compound; space group; system; method; remark; result
ordered Hf₀.₅Zr₀.₅O₂; Cmmm, no. 65; substitutional Ti impurity at the Hf site (Ti_Hf), in the growth that favours it most, with chemical potentials relative to the elements of -7.8 eV for Ti and -9.21 eV for Hf; r2SCAN with HSE06 band edges; "the host itself is unstable; the chemical potentials are unsure; not checked against measurements"; "charge-state 0 formation energy (E_F at the VB maximum) 0.27 eV; charge-state -1 formation energy (E_F at the VB maximum) 4.09 eV; charge-state -2 formation energy (E_F at the VB maximum) 8.97 eV; formation energy (E_F = E_g/2) 0.27 eV"
ordered InAs₀.₂₅P₀.₇₅; P4̄3m, no. 215; substitutional Ge impurity at the P site (Ge_P), an ordered alloy, in the growth that favours it most, with chemical potentials relative to the elements of 0 eV for Ge and -0.7 eV for P; r2SCAN+rVV10 with HSE06 band edges; not checked against measurements; "charge-state -1 formation energy (E_F at the VB maximum) 1.34 eV; formation energy (E_F = E_g/2) 0.77 eV"
2H-WS₂; P6₃/mmc, no. 194; substitutional Er impurity at the W site (Er_W), in the growth that favours it most, with chemical potentials relative to the elements of -5.88 eV for Er and -2.68 eV for W; r2SCAN+rVV10 with HSE06 band edges; "the defect may not keep this charge in a larger cell; the guest's 4f shell is frozen; not checked against measurements"; charge-state +1 formation energy (E_F at the VB maximum) 4.09 eV
α-Ga2O3; R-3c; Pd on Ga's site, in the growth that favours it most, with chemical potentials relative to the elements of -0.08 eV for Pd and -3.53 eV for Ga; r2SCAN with HSE06 band edges; not checked against measurements; "charge-state +1 formation energy (E_F at the VB maximum) -1.47 eV; charge-state 0 formation energy (E_F at the VB maximum) 1.50 eV; charge-state -1 formation energy (E_F at the VB maximum) 4.96 eV; charge-state -2 formation energy (E_F at the VB maximum) 10.40 eV; formation energy (E_F = E_g/2) 0.85 eV"
B-Ta₂O₅; -; substitutional vanadium impurity at the Ta site, with the pure elements as reservoirs; DFT-HSE06; "a hybrid suits this metal reservoir poorly; not checked against measurements"; charge-state -3 formation energy (E_F at the VB maximum) 12.79 eV
anatase TiO₂; I4₁/amd, no. 141; N interstitial defect (Nᵢ), in the growth that favours it most, with chemical potentials relative to the elements of -1.03 eV for N; r2SCAN with HSE06 band edges; "a lower state may be missing; an unsure finite-size correction; not checked against measurements"; charge-state +5 formation energy (E_F at the VB maximum) -4.21 eV
wurtzite CdSe; P6₃mc, no. 186; Si interstitial defect (Siᵢ), with the pure elements as reservoirs; DFT-HSE06; "a lower state may be missing; the guest may have taken a host atom's site; not checked against measurements"; charge-state +4 formation energy (E_F at the VB maximum) -0.28 eV
WO₃; P2₁/c, no. 14; H interstitial defect (Hᵢ), in the growth that favours it most, with chemical potentials relative to the elements of -0.71 eV for H; r2SCAN with HSE06 band edges; "a lower state may be missing; not checked against measurements"; "charge-state +1 formation energy (E_F at the VB maximum) -2.50 eV; formation energy (E_F = E_g/2) -0.95 eV"
ordered Sc₀.₁₂₅Al₀.₈₇₅N; Cm, no. 8; substitutional Co impurity at the Sc site (Co_Sc), an ordered alloy, in the growth that favours it most, with chemical potentials relative to the elements of 0 eV for Co and -3.33 eV for Sc; r2SCAN with HSE06 band edges; "the host itself is unstable; the chemical potentials are unsure; not checked against measurements"; "charge-state +2 formation energy (E_F at the VB maximum) -1.25 eV; charge-state +1 formation energy (E_F at the VB maximum) -0.34 eV; charge-state 0 formation energy (E_F at the VB maximum) 1.07 eV; charge-state -1 formation energy (E_F at the VB maximum) 3.76 eV; charge-state -2 formation energy (E_F at the VB maximum) 9.22 eV; formation energy (E_F = E_g/2) 1.07 eV"
Aurivillius-phase Ta₂Bi₂SrO₉; Cmc2₁, no. 36; substitutional Zn impurity at the Ta site (Zn_Ta), in the growth that favours it most, with chemical potentials relative to the elements of -2.18 eV for Zn and -8.93 eV for Ta; r2SCAN with HSE06 band edges; not checked against measurements; "charge-state +3 formation energy (E_F at the VB maximum) 1.91 eV; charge-state +2 formation energy (E_F at the VB maximum) 1.87 eV; charge-state +1 formation energy (E_F at the VB maximum) 2.70 eV; charge-state 0 formation energy (E_F at the VB maximum) 3.60 eV; charge-state -3 formation energy (E_F at the VB maximum) 7.21 eV; formation energy (E_F = E_g/2) 1.56 eV"
zinc-blende AlP; F-43m; interstitial Zn, in the growth that favours it most, with chemical potentials relative to the elements of 0 eV for Zn; r2SCAN with HSE06 band edges; "a lower state may be missing; not checked against measurements"; "charge-state +2 formation energy (E_F at the VB maximum) -0.47 eV; charge-state 0 formation energy (E_F at the VB maximum) 2.97 eV"
TiZrPb₂O₆; R3m, no. 160; substitutional As impurity at the Pb site (As_Pb), on the 3a site with 9 O neighbours at a mean 2.77 Å, in the growth that favours it most, with chemical potentials relative to the elements of -0.07 eV for As and -0.14 eV for Pb; r2SCAN with HSE06 band edges; not checked against measurements; "charge-state +3 formation energy (E_F at the VB maximum) -2.16 eV; charge-state +1 formation energy (E_F at the VB maximum) -1.44 eV; formation energy (E_F = E_g/2) 0.50 eV"
tausonite (TiSrO₃); -; substitutional Sb impurity at the Sr site (Sb_Sr), in the growth that favours it most, with chemical potentials relative to the elements of 0 eV for Sb and -4.91 eV for Sr; r2SCAN with HSE06 band edges; not checked against measurements; "charge-state +3 formation energy (E_F at the VB maximum) -4.94 eV; charge-state +2 formation energy (E_F at the VB maximum) -3.12 eV; charge-state +1 formation energy (E_F at the VB maximum) -2.02 eV; formation energy (E_F = E_g/2) -0.35 eV"
zinc-blende InP; F-43m; Fe on In's site, in the growth that favours it most, with chemical potentials relative to the elements of -0.25 eV for Fe and 0 eV for In; r2SCAN+rVV10 with HSE06 band edges; not checked against measurements; "charge-state 0 formation energy (E_F at the VB maximum) 1.63 eV; charge-state -1 formation energy (E_F at the VB maximum) 2.54 eV; charge-state -2 formation energy (E_F at the VB maximum) 4.37 eV; formation energy (E_F = E_g/2) 1.63 eV"
alpha-As₂Se₃; -; P interstitial defect (Pᵢ), in the growth that favours it most, with chemical potentials relative to the elements of 0 eV for P; r2SCAN+rVV10 with HSE06 band edges; "a lower state may be missing; not checked against measurements"; "charge-state -3 formation energy (E_F at the VB maximum) 5.90 eV; formation energy (E_F = E_g/2) 1.49 eV"
AlSb; -; substitutional Sn impurity at the Sb site (Sn_Sb), in the growth that favours it most, with chemical potentials relative to the elements of 0 eV for Sn and -0.48 eV for Sb; r2SCAN+rVV10 with HSE06 band edges; not checked against measurements; "charge-state 0 formation energy (E_F at the VB maximum) 1.11 eV; charge-state -1 formation energy (E_F at the VB maximum) 1.39 eV; formation energy (E_F = E_g/2) 0.51 eV"
ZnSe; -; substitutional Sn impurity at the Se site (Sn_Se), with the pure elements as reservoirs; DFT-HSE06; not checked against measurements; "charge-state -1 formation energy (E_F at the VB maximum) 6.13 eV; charge-state -2 formation energy (E_F at the VB maximum) 8.44 eV"
ZnTe; -; substitutional Cl impurity at the Te site (Cl_Te), in the growth that favours it most, with chemical potentials relative to the elements of -2.13 eV for Cl and -1.07 eV for Te; r2SCAN+rVV10 with HSE06 band edges; not checked against measurements; "charge-state +1 formation energy (E_F at the VB maximum) -0.09 eV; charge-state 0 formation energy (E_F at the VB maximum) 2.08 eV; charge-state -1 formation energy (E_F at the VB maximum) 3.25 eV; formation energy (E_F = E_g/2) 1.07 eV"
Si₂ON₂; Cmc2₁, no. 36; substitutional Cr impurity at the Si site (Cr_Si), in the growth that favours it most, with chemical potentials relative to the elements of -0.72 eV for Cr and -1.69 eV for Si; r2SCAN with HSE06 band edges; "an unsure finite-size correction; not checked against measurements"; "charge-state -3 formation energy (E_F at the VB maximum) 17.54 eV; charge-state -4 formation energy (E_F at the VB maximum) 23.98 eV"
m-HfO₂; -; Ta interstitial defect (Taᵢ), with the pure elements as reservoirs; DFT-HSE06; "a lower state may be missing; an unsure finite-size correction; a hybrid suits this metal reservoir poorly; not checked against measurements"; charge-state +5 formation energy (E_F at the VB maximum) -10.56 eV
tetragonal TiBaO₃; P4mm, no. 99; substitutional P impurity at the Ti site (P_Ti), in the growth that favours it most, with chemical potentials relative to the elements of -0.32 eV for P and -2.32 eV for Ti; r2SCAN with HSE06 band edges; "the perfect host is probably unstable at 0 K; not checked against measurements"; "charge-state +1 formation energy (E_F at the VB maximum) -0.82 eV; charge-state -1 formation energy (E_F at the VB maximum) 6.53 eV; formation energy (E_F = E_g/2) 0.83 eV"
diamond cubic Si; Fd-3m; Bi on Si's site, in the growth that favours it most, with chemical potentials relative to the elements of 0 eV for Bi and 0 eV for Si; r2SCAN with HSE06 band edges; not checked against measurements; "charge-state +1 formation energy (E_F at the VB maximum) 0.85 eV; formation energy (E_F = E_g/2) 1.42 eV"
m-ZrO₂; -; Ti interstitial defect (Tiᵢ), in the growth that favours it most, with chemical potentials relative to the elements of -0.28 eV for Ti; r2SCAN with HSE06 band edges; "a lower state may be missing; not checked against measurements"; "charge-state +3 formation energy (E_F at the VB maximum) -8.48 eV; charge-state +2 formation energy (E_F at the VB maximum) -5.38 eV; charge-state +1 formation energy (E_F at the VB maximum) -1.45 eV; charge-state 0 formation energy (E_F at the VB maximum) 3.00 eV; charge-state -1 formation energy (E_F at the VB maximum) 7.63 eV; charge-state -2 formation energy (E_F at the VB maximum) 12.60 eV"
CuAu-ordered Ga₀.₅Al₀.₅As; -; W interstitial defect (Wᵢ), an ordered alloy, in the growth that favours it most, with chemical potentials relative to the elements of 0 eV for W; r2SCAN with HSE06 band edges; "a lower state may be missing; not checked against measurements"; "charge-state +2 formation energy (E_F at the VB maximum) 3.27 eV; charge-state +1 formation energy (E_F at the VB maximum) 3.70 eV; charge-state 0 formation energy (E_F at the VB maximum) 4.62 eV; formation energy (E_F = E_g/2) 4.62 eV"